Simulation summary

Calculations on NbPdGa (space group P-6m2) with RPA@r²SCAN yield a formation energy of -0.5 eV per atom.